Compound; Symmetry; Case; Theory; Density of states within about 0.2 eV of the Fermi level [states/eV per atom]
(001)-oriented TiGeSi surface; C2/c, #15; 10.8 Å thick film; r2SCAN; 0.576
IrSn4; Ccce; (110) surface, 11.3 Å film; PBE; 0.406